First-principles data

1. clean In0.25Ga0.75N(10-10), reaction Ga(CH3)3(g) → Ga(CH3)2* + CH3* (dissociative adsorption; Ga(CH3)2 goes to the N atom and CH3 to the Ga atom) at two bonded surface atoms (bare Ga and bare N), 1.39 nm² cell: RPBE//r2SCAN+rVV10 (remark: r2SCAN+rVV10 missed its lab check on barriers; a barrierless path may exist; one random arrangement of the alloy; the saddle may be that of another motion) activation barrier (from the adsorbed state) 0.04 eV, transition-state energy (relative to the separated reactants) -0.36 eV, reverse barrier 0.90 eV
2. tantalum diboride (TaB2) in P6/mmm, Ag substitutional on Ta: PBEsol on r2SCAN geometries (remark: not checked against measurements) solution energy (against bulk Ag and bulk Ta) 4.09 eV
3. amorphous indium zinc oxide with an atomic In:Zn ratio of 1:2, O atom (bonded to 1 In and 3 Zn; 3.16 Å from the defect) at an O vacancy holding one H (charge +1; as H on metal; the missing O was bonded to 2 In and 2 Zn; nearest metals Zn at 1.9 Å, In at 2.3 Å, Zn at 2.6 Å, In at 2.7 Å and Zn at 3.1 Å): HSE06 on r2SCAN geometries (remark: such values missed their lab check; a learned potential made the glass) quadrupole coupling C_Q of ¹⁷O -2.43 MHz
4. amorphous indium zinc oxide with an atomic In:Zn ratio of 2:1, O atom (bonded to 2 In and 1 Zn; 3.10 Å from the defect) at interstitial H (charge -1; as a hydroxyl; nearest metals Zn at 2.4 Å, In at 2.8 Å, In at 2.9 Å, In at 3.0 Å and In at 3.1 Å): HSE06 on r2SCAN geometries (remark: such values missed their lab check; a learned potential made the glass; metals trap two of the electrons, and in HSE06 such forms are almost never as stable as charge +1) quadrupole coupling C_Q of ¹⁷O 3.45 MHz
5. amorphous Ga-Zn oxide (Ga:Zn = 5:1), Ga atom (bonded to 4 O at 1.81 to 1.88 Å) (the 3rd highest in coupling of 3 such), defect-free, quenched sample 5: r2SCAN with semicore states (remark: such values missed their lab check; a learned potential made the glass) quadrupole coupling C_Q of ⁷¹Ga 17.7 MHz
6. gaseous IrCp(NCMe), name: (acetonitrile)(cyclopentadienyl)iridium: binary-encounter-Bethe (BEB) theory on Hartree-Fock orbitals with an ωB97M-V threshold (remark: not checked against measurements) total electron-impact ionization cross section at 8 eV 0.0541 Å², total electron-impact ionization cross section at 10 eV 0.521 Å², total electron-impact ionization cross section at 12 eV 1.67 Å², total electron-impact ionization cross section at 15 eV 3.85 Å², total electron-impact ionization cross section at 20 eV 8.37 Å², total electron-impact ionization cross section at 30 eV 15.2 Å²
7. bare Ru(0001), band of the symmetric Ru-O stretch of O bonded to C and two Ru (mixed with the skeletal bend at Ru bonded to O and 9 Ru; one mode per cell) at the reacting site after the step OMe* → H2C=O* + H* (earlier: OMe is adsorbed alone), 1.0 nm² cell: rev-vdW-DF2 (remark: not checked against measurements; the product may have lower forms) infrared intensity (per cell, field normal to the surface) 2.0 km/mol
8. wurtzite GaN in P63mc, Mn on Ga's site next to Sn on Ga's site, charge +1, spin 2, about C1 symmetry, nucleus: Ga with 4 N at 1.94 to 1.95 Å, 3.11 Å from the atom with the most spin: DD-PBE0 on HSE06 geometries (remark: the isotropic part lacks core polarization) isotropic ⁶⁹Ga hyperfine coupling a 15.2 MHz, axial ⁶⁹Ga hyperfine coupling b (A∥ = a + 2b) 0.99 MHz
9. nickel monosilicide (NiSi) in Pnma, N-O pair (both atoms off-center substitutionals on Ni sites), MnP type, 96-site supercell, r = 4.03 Å (lattice-site distance 2.69 Å), no common host neighbours, N has 3 Si and 1 Ni nearest neighbours, O has 3 Si: RPBE on rescaled r2SCAN geometries (remark: not checked against measurements; may include binding to the vacancies beside the guests; the interaction reaches far, so further shells and periodic images may matter) binding energy (positive if they attract) -0.084 eV
10. Mo(C6H6) on O/Mo(110) at an O precoverage of 11.4 atoms/nm², supercell area of 1.75 nm²: r2SCAN+rVV10//rev-vdW-DF2 (remark: the same calculation in rev-vdW-DF2 missed its lab check on clean surfaces; the layer rearranges into a higher form than its reference, and a lower one may exist; the layer has a lower arrangement that the search missed) formation energy (against Mo(s), CH4(g) and H2(g)) 6.78 eV
11. Ge(111), with one H on each top Ge atom, band of the symmetric C-H stretch of CH3 bonded to N (6 modes per cell) at the reacting site after the step Ge-H* + Hf(NMe2)4 → Ge-Hf(NMe2)3* + HNMe2, 1.2 nm² cell: rev-vdW-DF2 (remark: the product may have lower forms) mean length of the stretching bonds 1.109 Å
12. (001)-oriented anatase TiO2 after surface hydroxylation (4.7 × 10¹⁴ terminal OH groups/cm²), surface Ti atom (bonded to 5 O, and to O of the adsorbate; 1.5 Å below the adsorbate-free surface's top heavy atom) beside adsorbed atomic O, surface coverage 0.78 nm⁻²: PBEsol ΔSCF on r2SCAN+rVV10 geometries (remark: the real surface's full reconstruction is left out; its calibration, in a metal, may not carry over; a bond of the surface opens; less sure for a transition metal in a compound) core-level Ti 2p3/2 binding energy (from the vacuum level of the adsorbate-free surface, calibrated to one measured line) 462.73 eV
13. vacant N site near the boundary between SiO2 and GaN(1-100), GaN side of interface 1, depth 6.2 Å, 4 Ga first neighbours: HSE06 (remark: one site in one model; this method missed its lab check) mass-weighted displacement ΔQ between the charge states (+3/+1) 7.9 amu^½ Å
14. wurtzite-type Al0.67Sc0.33N(0001) capacitor with Ti-terminated TiN(111) electrodes at zero bias, 8 cation planes thick, ordered alloy with zigzag chains of the rarer cation, rock-salt TiN strained to fit the film, abrupt single-domain model, with Ru in place of the metal of the electrode's first plane at its top interface: TASK on r2SCAN+rVV10 geometries (remark: not checked against measurements; the electrode is strained by up to 5.6%; an electrode reconstructed; such voltages were far off in lab checks, mostly with the wrong sign) built-in voltage (top electron barrier minus bottom, at zero displacement field) 0.64 V
15. m-zirconia, defect pair of a Ca substitutional on Zr and a N substitutional on O, charge +2, spin 1/2, on the O site with 3 Zr at a mean 2.09 Å, about C1 symmetry, nucleus: Zr with 7 O at 2.04 to 2.49 Å, 3.41 Å from the atom with the most spin: PBEsol on HSE06 geometries quadrupole coupling eQVzz/h of ⁹¹Zr -43.5 MHz, net spin on the atom (in its Voronoi cell) 0.011 electrons
16. interstitial O near the monoclinic HfO2(001)/amorphous SiO2 interface, 5.1 Å into the monoclinic HfO2 from interface 2, bonded to 3 Hf + 1 O at charge +2, bonded to 3 Hf at charge -2: TASK (remark: one site in one model; a metastable level in HSE06; not converged with the cell's size; the same calculation in HSE06 missed its lab check) transition level above valence band of monoclinic HfO2 (+2/+1) 0.25 eV
17. the aqueous cleavage of the Si-N bond of Si(OH)3-N(SiH3)2 (a cluster model of silicon nitride) by water (helped by acetic acid), 3 further explicit waters, etchant at 1 mol/L, associative path: LC-ωPBE-D3(BJ)/SMD//B3LYP-D4 (remark: this method missed its lab check) Gibbs energy of the reactant complex relative to the separated reactants (25 °C) 9.1 kJ/mol, Gibbs energy of the first transition state relative to the separated reactants (Si-O forms, 25 °C) 78.6 kJ/mol, Gibbs energy of the intermediate relative to the separated reactants (adduct, 25 °C) 53.2 kJ/mol, Gibbs energy of the product complex relative to the separated reactants (25 °C) -7.6 kJ/mol
18. a single Pb adatom on Ni(111): RPBE (remark: the same calculation in r2SCAN+rVV10 missed its lab check on barriers) hopping diffusion barrier in the easiest direction 0.040 eV
19. the intermediate in the aqueous cleavage of the Si-C bond of Si(OH)2F-CH3 (a cluster model of a low-k organosilicate) by HF with H3O⁺, 3 further explicit waters, etchant at 1 mol/L, its parts already together, associative path; at this point: adduct: B3LYP-D4/C-PCM Si-C distance (bond to the leaving group) 1.864 Å
20. first intermediate in the aqueous cleavage of the Si-N bond of Si(SiH3)2(NH2)-NHSiH3 (a cluster model of silicon-rich nitride) by HF, 3 further explicit waters, etchant at 1 mol/L, associative path; at this point: adduct: ωB97M-V/SMD//B3LYP-D4 Si-N Wiberg bond order (bond to the leaving group) 0.77, intrinsic atomic orbital charge on the central Si 1.00 e, intrinsic atomic orbital charge on the leaving N -1.15 e, Si-F Wiberg bond order (new bond) 0.42
21. pristine GaP(110), reaction AsH2C(CH3)3(g) → AsHC(CH3)3* + H* (dissociative adsorption; AsHC(CH3)3 goes to the Ga atom and H to the P atom) at two bonded surface atoms (bare Ga and bare P), cell area 1.25 nm²: r2SCAN+rVV10 (remark: charges from the smooth valence density) Bader charge of the reacting P atom at the transition state -0.72 e, Bader charge of the reacting Ga atom at the transition state 0.80 e, Bader charge of the reacting As atom at the transition state 0.31 e, Bader charge of the reacting H atom at the transition state 0.01 e
22. 4H-SiC in P63mc, F on C's site next to Si on C's site, 4H polytype, charge -1, on the C site with 4 Si at 1.89 Å, atom: F with 1 Si at 1.60 Å, part of the defect: r2SCAN ΔSCF (remark: such values missed their lab check, which had only other elements) core-level F 1s binding-energy shift (relative to F on C's site at charge +1) -2.02 eV, initial-state part of the F 1s shift (relative to F on C's site at charge +1) -2.10 eV, final-state (screening) part of the F 1s shift (relative to F on C's site at charge +1) 0.08 eV
23. CdF2(111), ligand transfer F* + TiCl4 → Cl* + TiFCl3, which hands Cl to a top Cd atom (originally bonded to 7 F), 1.50 nm² supercell: r2SCAN+rVV10 (remark: this method missed its lab check on barriers; a higher saddle may lie on the way) activation barrier (from the adsorbed state) 0.56 eV, transition-state energy (relative to the separated reactants) -1.11 eV, reverse barrier (from the adsorbed products) 1.08 eV
24. amorphous Ga2O3 (a-Ga2O3), O atom (bonded to 2 Ga; to 3 Ga without the defect; 1.44 Å from the defect) at an O vacancy holding two H (charge +2; as one H on metal and a hydroxyl; the missing O was bonded to 3 Ga; nearest metals Ga at 1.8 Å, Ga at 1.8 Å, Ga at 2.3 Å, Ga at 2.9 Å and Ga at 3.3 Å): LAK on r2SCAN geometries (remark: such values missed their lab check; a learned potential made the glass) quadrupole coupling C_Q of ¹⁷O -5.10 MHz